Computed values

When HgBeF4 (I41/amd) is calculated with r2SCAN+rVV10, the volume is 12 Å³ per atom.

When Ca2PaSi6 (R3m) is calculated with DFT (r2SCAN) (remark: the magnetic order is undecided), the largest atomic moment is 0.51 μB, the magnetisation is 0.00 T, the size of the spin polarisation at Fermi level is 0.0 % and the lead of parallel spins over the best other order is -1 meV per magnetic atom.

As measured, RuSi (Pm-3m) has a density of 8.5 g/cm³ (β, B2). When CsCl-type RuSi (Pm-3m) is calculated with DFT (PBE), the density is 8.47 g/cm³, the energy above competing phases is 7 meV/atom, the cohesive energy is 6.28 eV/atom and the states at Fermi level is 0.14 per eV per atom.

When alpha-BaZr(PO4)2 (C2/m) is calculated with DFT (r2SCAN), the calculated least direct gap is 5.00 eV.

We ran DFT (r2SCAN) on KBaTiNbO6 (R3m) and found that its net moment is 0.0 μB per atom.

We ran DFT (r2SCAN) on KBiFeSbO6 (R3) and found that its density is 6.86 g/cm³ and its cohesive energy is 4.31 eV/atom.

When LaHCl (R-3m) is calculated with rev-vdW-DF2, the depth of a free layer's highest filled level below the vacuum's is 3.77 eV, the step in the vacuum level across a free layer is 0.00 eV, the calculated excess of a free layer's band gap over the crystal's is 0.00 eV, the net moment of a free layer is 0 μB per nm² and the exfoliation energy is 12.7 meV/Å².

When Ca5Mn2O7 (P-1) (transition: Néel) is calculated with r2SCAN+U fit to orders, the mean-field Néel temperature by the fit to orders is 30 K, the Curie-Weiss temperature by the fit to orders is -32 K, the magnon bandwidth by the fit to orders is 3 meV and the magnon speed by the fit to orders is 1.6 km/s.

We ran DFT (r2SCAN) on MnFeBe4 (P-3m1) and found that its density is 4.54 g/cm³, its energy above competing phases is -5 meV/atom, its cohesive energy is 4.09 eV/atom and its states at Fermi level is 0.26 per eV per atom.

When YMo2Ga4 (I4/mmm) is calculated with DFT (r2SCAN), the net moment is 0.0 μB per atom.

We ran DFT (PBE) on AgCuF6 (R-3) and found that its net moment is 0.0 μB per atom.

When KClO4 (F-43m) is measured, the density is 2.177 g/cm³ (cubic, 613 K, X-ray density, X-ray powder diffraction). When KClO4 (Pnma) is measured, the band gap is 6.0 eV (approximate value). When KClO4 (potassium chlorate(VII)) (F-43m) is calculated with hybrid DFT (HSE06), the calculated least direct gap is 7.06 eV, the density is 2.11 g/cm³ and the energy above competing phases is 114 meV/atom.